First-principles data

thermal ALD of Co on Co(0001) using Co(CO)3(NO) and HCHO (doses: 10 Pa for 2 s then 100 Pa for 10 s, with 5 s purges) was studied in a mean-field microkinetic model on RPBE//rev-vdW-DF2 (worse than guessing on published processes) (remark: this model missed its lab check; the model has no sink for the precursor's carbon, so any that stays limits growth; saturation is unsure, as dense layers rebuild the surface; no growth of Co; that may be false, as this functional puts deposition too far uphill), where its net Co gain per ALD cycle at a substrate temperature of 100 °C equals 0.00 atoms/nm² and its net Co gain per ALD cycle at a substrate temperature of 200 °C equals 0.097 atoms/nm².
thermal ALD of CoSi on Co/Si-terminated CoSi(100) from Co(CO)3(NO), then SiH2Cl2 (doses: 10 Pa for 2 s then 100 Pa for 10 s, with 5 s purges) was studied in a mean-field microkinetic model on optB88-vdW//rev-vdW-DF2 (worse than guessing on published processes) (remark: this model missed its lab check; growth from the precursor alone may be false; the model has no sink for the precursor's carbon, so any that stays limits growth; some by-products' volatility is assumed; saturation is unsure, as dense layers rebuild the surface; no growth of CoSi, with solid Si3N4 favoured; that may be false, as this functional puts deposition too far uphill), where its net Co gain per ALD cycle at a substrate temperature of 100 °C equals 0.00 atoms/nm² and its net Si gain per ALD cycle at a substrate temperature of 100 °C equals 0.00 atoms/nm².